Simulation summary

Crystal & System & Functional & Remark & Result \\
\hline
bare Ru(0001) & reaction SiC4H10* + SiC4H9* + H* → Si2C4H11* + C4H9* at a full inhibitor layer of butylsilane (bound by SiH3(nBu) → SiC4H10* + H2; 6.3 per nm²), 1.57 nm² cell & transition-state theory on optB88-vdW//r2SCAN+rVV10 & r2SCAN+rVV10 missed its lab check on layers' densities and losses; the product can fall back, so it assumes a further step that takes 1 s; the products may lie far above their lowest places; with estimated vibrations & log10(r$_{net}$ / s⁻¹) per site at 150 °C, competing reactions neglected -22.5; log10(r$_{net}$ / s⁻¹) per site at 250 °C, competing reactions neglected -18.2; log10(r$_{net}$ / s⁻¹) per site at 350 °C, competing reactions neglected -15.3; log10(r$_{net}$ / s⁻¹) per site at 450 °C, competing reactions neglected -13.2 \\
amorphous HfO$_2$ with 6.7 OH/nm² & reaction [C5H7O2]* + MoCl5 → Cl* + [C5H7O2]MoCl4* at a full inhibitor layer of acetylacetone (enol) (bound by Hacac + OH* → C5H7O2* + H2O; 3.3 per nm²), 1.19 nm² slab cell, gas phase at 10 Pa & transition-state theory on rev-vdW-DF2//r2SCAN+rVV10 & not checked against measurements; an electron may have moved between the precursor and the surface; one patch of a glass that a learned potential made; the adsorbed precursor is ionized, so this holds only at about one per cell; the product can fall back, so it assumes a further step that takes 1 s; with estimated vibrations & log10(r$_{net}$ / s⁻¹) per site at 250 °C, competing reactions neglected -16.7; log10(r$_{net}$ / s⁻¹) per site at 400 °C, competing reactions neglected -16.1; log10(r$_{net}$ / s⁻¹) per site at 550 °C, competing reactions neglected -15.6 \\
amorphous WO$_3$, OH coverage 4.1 nm⁻² (native WOx model) & reaction O-H* + HfCl4 → O-HfCl3* + HCl at a full inhibitor layer of trimethoxy(propyl)silane (bound by Si(nPr)(OMe)3 + H* → SiC5H13O2* + CH4O; 2.0 per nm²), 1.46 nm² slab cell, gas phase at 10 Pa & transition-state theory on HSE06-D3(BJ)//r2SCAN+rVV10 & not checked against measurements; a higher saddle may lie on the way; an unconfirmed saddle; one patch of a glass that a learned potential made; with estimated vibrations & log10(r$_{net}$ / s⁻¹) per site at 150 °C, competing reactions neglected -4.2; log10(r$_{net}$ / s⁻¹) per site at 250 °C, competing reactions neglected -3.5; log10(r$_{net}$ / s⁻¹) per site at 350 °C, competing reactions neglected -3.0 \\
SiO$_2$ (amorphous, dried, strained exposed Si, 1.4 free OH/nm²) & reaction O-H* + Mo(PhEt)2 → O-Mo(PhEt)(PhEt·H)* (Mo(PhEt)2 = bis(ethylbenzene)molybdenum), 1.45 nm² slab cell, gas phase at 10 Pa & transition-state theory on optB88-vdW//r2SCAN+rVV10 & r2SCAN+rVV10 missed its lab check on sticking probabilities; a lower path may exist; one patch of a glass that a learned potential made; the product can fall back, so it assumes a further step that takes 1 s; the slab has a lower form; with estimated vibrations & log10(r$_{net}$ / s⁻¹) per site at 150 °C, competing reactions neglected -5.6; log10(r$_{net}$ / s⁻¹) per site at 250 °C, competing reactions neglected -6.6; log10(r$_{net}$ / s⁻¹) per site at 350 °C, competing reactions neglected -7.8; log10(r$_{net}$ / s⁻¹) per site at 450 °C, competing reactions neglected -8.7 \\